[LAK on r2SCAN+rVV10 geometries] 2H-MoS2 (P63/mmc) substitutionally doped with niobium to 5.8×10²⁰ cm⁻³ (3.12% of the molybdenum sites), bulk layered crystal, periodic array of neutral dopants, at the undoped r2SCAN+rVV10 lattice, no spin-orbit coupling (remark: not checked against measurements): Fermi level below the valence band edge (undoped host with as many holes in rigid bands) = 0.324 eV, density of states at the Fermi level (undoped host with as many holes in rigid bands) = 2.9e+21 per eV per cm³
[TASK on r2SCAN geometries] Ga-doped Si3Ge (P-4m2, 1.56% of Ge sites substituted, 1.9×10²⁰ cm⁻³), ordered alloy, periodic array of neutral dopants, at the undoped r2SCAN lattice, no spin-orbit coupling (remark: not checked against measurements): Fermi level below the valence band edge = 0.130 eV, Fermi level below the conduction band edge = 0.857 eV
[TASK on r2SCAN geometries] F-43m phase of AlP with Mg-for-Al substitution at 6.25% of the Al positions (doping level 1.5×10²¹ cm⁻³), periodic array of neutral dopants, at the undoped r2SCAN lattice, no spin-orbit coupling (remark: not checked against measurements): Fermi level below the valence band edge (undoped host with as many holes in jellium) = 0.211 eV
[r2SCAN] In-site-doped InSb (F-43m) with 9.0×10²⁰ Cd atoms per cm³ (6.25% of that sublattice), periodic array of neutral dopants, at the undoped r2SCAN+rVV10 lattice, no spin-orbit coupling (remark: not checked against measurements): Fermi level below the valence band edge (undoped host with as many holes in rigid bands) = 0.307 eV, density of states at the Fermi level (undoped host with as many holes in rigid bands) = 4.8e+21 per eV per cm³
[HSE06 on r2SCAN geometries] ZnTe (F-43m) with Cu on 6.25% of the Zn sites (1.1×10²¹ cm⁻³), periodic array of neutral dopants, at the undoped r2SCAN+rVV10 lattice, no spin-orbit coupling (remark: not checked against measurements): Fermi level below the valence band edge (undoped host with as many holes in jellium) = 0.260 eV
[TASK on r2SCAN geometries] Al-site-doped AlSb (F-43m) with 5.4×10²⁰ Cd atoms per cm³ (3.12% of that sublattice), periodic array of neutral dopants, at the undoped r2SCAN+rVV10 lattice, no spin-orbit coupling (remark: not checked against measurements): Fermi level below the valence band edge = 0.161 eV, Fermi level below the conduction band edge = 2.172 eV
[r2SCAN] diamond (Fd-3m) with B on 0.781% of the C sites (1.4×10²¹ cm⁻³), periodic array of neutral dopants, at the undoped r2SCAN lattice, no spin-orbit coupling (remark: not checked against measurements): Fermi level below the valence band edge (undoped host with as many holes in jellium) = 0.342 eV
[TASK on r2SCAN geometries] F-43m phase of GaP with Be-for-Ga substitution at 6.25% of the Ga positions (doping level 1.5×10²¹ cm⁻³), periodic array of neutral dopants, at the undoped r2SCAN lattice, no spin-orbit coupling (remark: not checked against measurements): Fermi level below the valence band edge (undoped host with as many holes in jellium) = 0.353 eV